First-principles data

I41/a CaWO4(001) on Fm-3m CaO(100) | r²SCAN+rVV10 with HSE06 band edges | valence band offset ΔE_v (positive if lower in the substrate): -1.68 eV | conduction band offset ΔE_c (positive if lower in the substrate): -1.41 eV
CuAl2(211)/GaP(110) junction, lattice match 2 | r²SCAN+rVV10 | minimum atom–atom distance between film and substrate: 2.34 Å | interface dipole (ID): -0.573 eV
Na2O(110)/Cs2PtC2(10-10) junction, lattice match 2 | r²SCAN+rVV10 | work of separation W_sep: 0.321 J/m² | minimum atom–atom distance between film and substrate: 2.86 Å | interface dipole (ID): 0.836 eV
LiCl(100) grown on SrSe(100) | r²SCAN+rVV10 with HSE06 band edges | valence band offset ΔE_v (positive if lower in the substrate): -3.13 eV | conduction band offset ΔE_c (positive if lower in the substrate): 1.82 eV
CsAgO(100)/Y6WO12(01-12) junction | r²SCAN+rVV10 | work of separation W_sep: 1.45 J/m² | minimum atom–atom distance between film and substrate: 2.25 Å | interface dipole (ID): -0.816 eV
ZnAl2O4(100)/ZnCr2O4(100) junction | r²SCAN+rVV10 | work of separation W_sep: 6.19 J/m² | minimum atom–atom distance between film and substrate: 1.89 Å | interface dipole (ID): 0.806 eV
Li2S(110) grown on cubic PbTiO3(110) | r²SCAN+rVV10 with HSE06 band edges | valence band offset ΔE_v (positive if lower in the substrate): 0.744 eV | conduction band offset ΔE_c (positive if lower in the substrate): 2.36 eV
c-BN(110) grown on cubic C(100), lattice match 4 | r²SCAN+rVV10 with HSE06 band edges | valence band offset ΔE_v (positive if lower in the substrate): -0.475 eV | conduction band offset ΔE_c (positive if lower in the substrate): 0.0124 eV
P63mc GaN(11-20) on Cmc21 Ge2ON2(110) | r²SCAN+rVV10 with HSE06 band edges | valence band offset ΔE_v (positive if lower in the substrate): 1.10 eV | conduction band offset ΔE_c (positive if lower in the substrate): -0.163 eV
Na2Te(111) grown on BaS(100) | r²SCAN+rVV10 with HSE06 band edges | valence band offset ΔE_v (positive if lower in the substrate): 0.654 eV | conduction band offset ΔE_c (positive if lower in the substrate): 0.309 eV
Be(0001) on MgO(110) (rock salt structure) | r²SCAN+rVV10 | equilibrium interface separation d_eq: 2.17 Å
Ni2Si(100)/Zn(0001) junction | r²SCAN+rVV10 | work of separation W_sep: 2.60 J/m² | minimum atom–atom distance between film and substrate: 2.35 Å | ΔΦ (film relative to the substrate): 0.404 eV
cubic ZnS(100) contacted by Cu3Au(100), lattice match 2 | r²SCAN+rVV10 with HSE06 band edges (remark: this method failed a lab check: a barrier's change between two metals on one substrate) | electron barrier height: 1.70 eV | hole barrier height: 1.70 eV
Cs2PbCl6(110) grown on Bi2Sn2O7(110) | r²SCAN+rVV10 with HSE06 band edges | valence band offset ΔE_v (positive if lower in the substrate): -1.33 eV | conduction band offset ΔE_c (positive if lower in the substrate): -2.42 eV
Pm-3n W(100) on P42/mnm MgSb2O6(001) | r²SCAN+rVV10 (remark: this method failed a lab check: work of separation) | work of separation W_sep: 4.52 J/m²
CdBr2(0001) [4H polytype]/PtS(101) junction | r²SCAN+rVV10 | work of separation W_sep: 0.260 J/m² | minimum atom–atom distance between film and substrate: 3.39 Å | interface dipole (ID): -0.241 eV
BeO(10-10) grown on Mg2NF(001) | r²SCAN+rVV10 with HSE06 band edges | valence band offset ΔE_v (positive if lower in the substrate): -2.33 eV | conduction band offset ΔE_c (positive if lower in the substrate): 3.59 eV
Li2O(111) contacted by Pt3Ge(101) | r²SCAN+rVV10 with HSE06 band edges (remark: this method failed a lab check: a barrier's change between two metals on one substrate) | electron barrier height: 3.72 eV | hole barrier height: 2.95 eV
Pt(111)/AlSb(110) junction, lattice match 2 | r²SCAN+rVV10 (remark: this method failed a lab check: work of separation) | work of separation W_sep: 2.76 J/m²
Pt(001) on LaInO3(001) (orthorhombic perovskite structure) | r²SCAN+rVV10 | equilibrium interface separation d_eq: 1.96 Å
SnO2(100) contacted by TaS3(10-1) | r²SCAN+rVV10 with HSE06 band edges (remark: this method failed a lab check: a barrier's change between two metals on one substrate) | electron barrier height: -0.259 eV | hole barrier height: 3.11 eV
P42/mnm RuO2(110) on P42/mnm TiO2(110) | r²SCAN+rVV10 with HSE06 band edges (remark: this method failed a lab check: a barrier's change between two metals on one substrate) | electron barrier height: 1.67 eV | hole barrier height: 1.71 eV
SrF2(111)/SrBr2(110) junction | r²SCAN+rVV10 | work of separation W_sep: 0.443 J/m² | minimum atom–atom distance between film and substrate: 2.34 Å | interface dipole (ID): -1.11 eV
Fm-3m CaF2(111) on R-3m RbDyO2(0001), fit 2 | r²SCAN+rVV10 | work of separation W_sep: 0.130 J/m² | minimum atom–atom distance between film and substrate: 3.16 Å | interface dipole (ID): 0.145 eV
CaI2(0001) grown on BaF2(111) | r²SCAN+rVV10 with HSE06 band edges | valence band offset ΔE_v (positive if lower in the substrate): 2.20 eV | conduction band offset ΔE_c (positive if lower in the substrate): -2.36 eV
WC(10-10)/LiH(100) junction | r²SCAN+rVV10 (remark: this method failed a lab check: work of separation) | work of separation W_sep: 0.621 J/m²
P63mc BeO(0001)B on P-3m1 MgO2H2(0001), fit 2 | r²SCAN+rVV10 | work of separation W_sep: 1.70 J/m² | minimum atom–atom distance between film and substrate: 1.00 Å | interface dipole (ID): 3.31 eV
In2O3(100)/trigonal GeO2(10-11) junction | r²SCAN+rVV10 | minimum atom–atom distance between film and substrate: 1.70 Å
Rb2O(110) contacted by Zr3Te(110) | r²SCAN+rVV10 with HSE06 band edges (remark: this method failed a lab check: a barrier's change between two metals on one substrate) | electron barrier height: 0.238 eV | hole barrier height: 2.51 eV
ML Sb2Te3 in contact with 1T-TaS2 | r²SCAN+rVV10 with HSE06 band edges (remark: this method failed a lab check: a barrier's change between two contacts, against spectra) | electron barrier height: 0.444 eV | hole barrier height: 0.290 eV
Pm-3m K3OI(110) on P63mc AlN(11-20) | r²SCAN+rVV10 | work of separation W_sep: 0.295 J/m² | minimum atom–atom distance between film and substrate: 2.87 Å | interface dipole (ID): -1.06 eV
cubic CdS(110)/RuSe2(100) junction, lattice match 2 | r²SCAN+rVV10 | work of separation W_sep: 0.802 J/m² | minimum atom–atom distance between film and substrate: 2.52 Å | interface dipole (ID): 0.387 eV